Computed values

transition-state theory on HSE06-D3(BJ)//r²SCAN+rVV10 run on Si(111), with one OH on each top Si atom, etch step (*Si)3Si(OH) + H2O(g) → (*Si)2Si(OH)2 + *SiH (H2O breaking the Si-Si back bond), 1.15 nm² cell (remark: r2SCAN+rVV10 missed its lab check on barriers) finished: log10(r/s⁻¹) for barrier crossing per vacant site from the gas at 1 Torr and 250 °C = -10.1, log10(r/s⁻¹) for barrier crossing per vacant site from the gas at 1 Torr and 600 °C = -5.5, log10 of the rate constant in s⁻¹ for passage from the adsorbed state through the TS at 25 °C = -19.3, log10 of the rate constant in s⁻¹ for passage from the adsorbed state through the TS at 250 °C = -5.6, log10 of the rate constant in s⁻¹ for passage from the adsorbed state through the TS at 600 °C = 1.7
transition-state theory on HSE06-D3(BJ)//r²SCAN+rVV10 run on (101) surface of α-cristobalite SiO2 with 4.9 Q³ silanols per nm², reaction O-Zr(MeCp)2(OMe)* + H2O → O-Zr(MeCp)2(OH)* + MeOH (co-reactant's ligand exchange; following O-H* + Zr(MeCp)2Me(OMe) → O-Zr(MeCp)2(OMe)* + CH4; the grafted Zr is bonded to one O of the surface), in-plane supercell area of 1.63 nm² (remark: r2SCAN+rVV10 missed its lab check on barriers; a higher saddle may lie on the way) finished: log10(r/s⁻¹) per free site from the gas at 1 Torr and 100 °C = -3.4, log10(r/s⁻¹) per free site from the gas at 1 Torr and 200 °C = -2.3, log10(r/s⁻¹) per free site from the gas at 1 Torr and 300 °C = -1.7, log10(r/s⁻¹) per free site from the gas at 1 Torr and 400 °C = -1.1, lg(k/s⁻¹) for passage over the barrier from the adsorbed state at 100 °C = 1.4, lg(k/s⁻¹) for passage over the barrier from the adsorbed state at 200 °C = 3.6